Computed values

When a neutral missing mercury atom in orthorhombic ordered Mg0.75Hg0.25O in Cmmm (32-atom cell) is calculated with DFT (r2SCAN), the net spin magnetisation per cell is 2 μ_B and the largest local magnetic moment (spin contribution) is 0.177 μ_B.
When a neutral B vacancy in GaAl2BN4 in Pm (32-atom cell) is calculated with rev-vdW-DF2, the net spin magnetisation per cell is 0.999 μ_B and the largest local magnetic moment (spin contribution) is 0.214 μ_B.
When nickel substituting for cobalt in cubic ordered Ta0.5Nb0.5Co2 in F-43m (1 in 16) is calculated with DFT-PBEsol (remark: doubtful), the net spin magnetisation per cell is 0.549 μ_B.
We ran DFT-PBE on cadmium substituting for aluminum in rhombohedral ScIn2AlO6 in R3 (1 in 4) and found that its net spin magnetisation per cell is 0.999 μ_B and its largest local magnetic moment (spin contribution) is 0.099 μ_B.